optB88-vdW//r2SCAN+rVV10 gives Mo(CO)6 adsorbed on a full inhibitor layer of butylphosphonic acid (bound by BuPO3H2 → PC4H10O3* + ½ H2; 5.6 per nm²) on pristine TiN(100) (1.78 nm² periodic slab model) (remark: not checked against measurements) a molecular adsorption energy (negative if bound) of -0.42 eV.

r2SCAN+rVV10 gives HfCl4 adsorbed on a full inhibitor layer of CF3COOH (bound by CF3COOH + OH* → C2O2F3* + H2O; 4.2 per nm²) on amorphous HfO2 with 6.7 OH per nm² (1.19 nm² cell) (remark: not checked against measurements; one patch of a glass that a learned potential made) a molecular adsorption energy (negative if bound) of -0.53 eV.